Calculated properties

compound, symmetry, theory, result
K2YbCdAs2, "P-4m2, No. 115", r2SCAN+rVV10, nearest neighbours (Cd–As) 2.84 Å; nearest neighbours (Yb–As) 2.84 Å; nearest neighbours (K–As) 3.42 Å
RhPtZn, Pm, r2SCAN, nearest neighbours (Pt–Zn) 2.60 Å; nearest neighbours (Rh–Zn) 2.62 Å
Zr3Fe8Si, "R3m, No. 160", r2SCAN, nearest neighbours (Fe–Fe) 2.44 Å; nearest neighbours (Fe–Si) 2.79 Å; nearest neighbours (Zr–Fe) 2.81 Å
Tl2CuCl2F2, "Cmce, No. 64", r2SCAN+U+rVV10, nearest neighbours (Cu–F) 1.90 Å; nearest neighbours (Cu–Cl) 2.32 Å; nearest neighbours (Tl–F) 2.92 Å